DFT results

Within DFT (r2SCAN), Ba2Cu2RhF12 (space group P-1) is found to have a shortest Cu–F bond length of 1.85 angstrom, a shortest Rh–F bond length of 1.93 angstrom and a shortest Ba–F bond length of 2.69 angstrom.